1. Mg2SiSe4 [I-4]: HSE06 computed electronic band gap 3.24 eV
2. Zr3Os3SiP2 [P-62m]: PBEsol compression modulus 245 GPa
3. CdI2-type nickel(IV) oxide, (0001) slab: RPBE RPBE adsorption energy of H -0.51 eV
4. β-NaFeO2-type lithium gallium diselenide: a learned potential, harmonic, on a structure that the potential relaxed and DFT didn't MLIP-predicted lowest ω_opt(Γ) (< 0 if imaginary) 53 1/cm, highest Γ-point phonon frequency without LO-TO splitting (machine-learning potential) 374 1/cm, lowest cell-doubling zone-boundary phonon frequency (MLIP, imaginary modes shown as negative) 42 1/cm, frequency of the most unstable phonon mode with a machine-learned interatomic potential (negative, or 0 if all modes are stable) 0 1/cm, highest phonon frequency from a machine-learned interatomic potential 389 1/cm, average vibrational frequency calculated with a machine-learned force field 205 1/cm
5. Ca9CdO10 [Cmmm]: r2SCAN V/N 13.7 Å³ per atom
6. KBaZrNbO6 [F-43m]: HSE06 computed electronic band gap 3.72 eV
7. ordered Ga0.5Al1.5O3 [Cm], (010) slab: r2SCAN surface formation energy 2.15 J m⁻²
8. Ac4Bi2O [I4/mmm]: r2SCAN crystallographic density Dx 9.36 g cm⁻³, formation energy ΔEcp relative to the most competing phases 185 meV/atom, energy of cohesion 4.50 eV per atom, DOS at the Fermi level 0.47 per eV per atom
9. K7Hg4TlTe4 [P-43m]: r²SCAN+rVV10 V/N 34.0 Å³ per atom
10. TaW2Au [P4/nmm]: r2SCAN G-modulus 97 GPa, E-modulus 258 GPa
11. Gd2W3O12 [Pbcn]: r2SCAN V/N 21.8 Å³ per atom
12. TaW [Cmmm]: r²SCAN+rVV10 V/N 16.6 Å³ per atom
13. NaFe4Pt2 [P42/mnm]: r2SCAN crystallographic density Dx 9.60 g cm⁻³, formation energy ΔEcp relative to the most competing phases 175 meV/atom, energy of cohesion 4.49 eV per atom, DOS at the Fermi level 0.47 per eV per atom
14. Mg2AlSbO6 [R-3]: r2SCAN crystallographic density Dx 4.80 g cm⁻³, energy of cohesion 5.20 eV per atom
15. K2CdO2 [Pbcn], (100) surface: r²SCAN+rVV10 surface formation energy 0.51 J m⁻²
16. CuScTi10O22 [C2/m]: r²SCAN+U heat of formation -3.20 eV per atom